Calculated properties

| formula | system | theory | remark | E_B, positive when bound, relative to interstitial H 5.0 Å deep in amorphous InGaZnO₄, E_F = E_VBM of amorphous InGaZnO₄ [eV] | binding energy (positive if bound) relative to interstitial H 5.0 Å into the amorphous InGaZnO₄, Fermi level at mid-gap of amorphous InGaZnO₄ [eV] | binding energy of H relative to interstitial H at 5.0 Å into the amorphous InGaZnO₄, positive for bound, E_F at the a-InGaZnO₄ CBM [eV] |
|---|---|---|---|---|---|---|
| Ge_Ga accompanied by added H near the interface of an a-SiO₂ layer on a-InGaZnO₄ (model #2) | in the amorphous InGaZnO₄, 4.1 Å away from interface 1 | HSE06 | one site in one model; not checked against measurements | 0.01 | 0.01 | 0.01 |